Computed values

Crystal  Space group  Case  Theory  Remark  Result
vanadium manganese silicide (V3Mn4Si)  R-3m  +2% uniaxial strain along [1-100]  PBEsol  -  electronic density of states near the Fermi level (within about 0.2 eV) 0.588 states/eV per atom; spin polarization near the Fermi level -44.57 %; largest atomic spin magnetic moment 0.526 Bohr magnetons; E_strained − E_unstrained 4.203 meV per atom; uniaxial normal stress (compression negative) 6.133 GPa
SrMgPt4Sn2 intermetallic  R-3m  +1.5% uniaxial strain along [0001]  PBEsol  -  atomic volume 19.9 Å³/atom
Eu3TiPt4 intermetallic  P4/mmm  -  PET-OMat-S (machine-learned potential)  -  atomic volume 21.2 Å³/atom
tungsten ruthenium iridium oxide (WRuIr2O8)  Cmm2  -  AM05  -  electronic density of states near the Fermi level (within about 0.4 eV) 0.491 states/eV per atom
indium aluminum phosphide (In2AlP3)  Imm2  -  PBEsol  -  direction-averaged hole mass m_h (harmonic mean) 0.223 mₑ
iron aluminum oxide (FeAlO4)  P2_1/c  -  PBEsol  not the ground state  electronic density of states near the Fermi level (within about 0.4 eV) 0.350 states/eV per atom; spin polarization near the Fermi level -24.35 %; largest atomic spin magnetic moment 2.050 Bohr magnetons
Mg2Hf2Sc intermetallic  I4/mmm  -  optPBE-vdW  -  electronic density of states near the Fermi level (within about 0.2 eV) 0.916 states/eV per atom
tantalum vanadium selenide (TaVSe5)  P-1  -  AM05  -  electronic density of states near the Fermi level (within about 0.4 eV) 0.566 states/eV per atom
magnesium cadmium zinc oxide (MgCd2Zn2O5)  P1  -  r²SCAN  -  ΔH_f -1.69 eV/atom
GeSi7  R-3m  +2.4% biaxial strain in the (0001) plane, other dimensions held  r²SCAN  -  mean nearest-neighbour distance 2.486 Å; minimum first-shell distance around Si 2.472 Å; distance from silicon to the furthest atom in its first coordination sphere 2.583 Å
indium zirconium chloride (In2ZrCl6)  P-3m1  -  r²SCAN+rVV10  -  atomic volume 27.0 Å³/atom
cubic cesium lead bromide  -  -4.5% uniaxial strain along [001]  GW (G0W0@LDA)  -  calculated direct gap E_g,dir 2.060 eV